formula  symmetry  system  theory  remark  result
tetragonal Sr2Ca2Bi2S(100) slab  I4/mmm  7.8 Å film  DFT (r2SCAN)  -  mean nearest-neighbor separation 2.949 Å; film thickness measured between the outermost atomic centers 5.670 Å; separation of the closest pair of atoms 2.613 Å
D019 MoCo3  -  yttrium replacing molybdenum, 1 in 6  DFT (r2SCAN)  doubtful: it includes the strain energy of another functional's geometry  energy of substitution 0.81 eV
RhPt2Al3  P4/mmm  -  PET-OMAD-S (machine-learned potential)  -  elastic stiffness constant C44 86.07 GPa; Poisson's ratio (Hill) 0.384; speed of sound (longitudinal, polycrystalline) 4.697 km/s; aggregate shear-wave velocity VS 2.037 km/s; θD from elastic constants 284.9 K
tetragonal YPt2Ge2  P4/nmm  neutral interstitial carbon, 30-atom cell, from the pure elements  DFT (PBEsol)  -  defect formation energy 2.54 eV